* Li<sub>2</sub>ErLaSi<sub>2</sub> in #164: PET-OMat-S (machine-learned potential) enthalpy of formation -0.6 eV/atom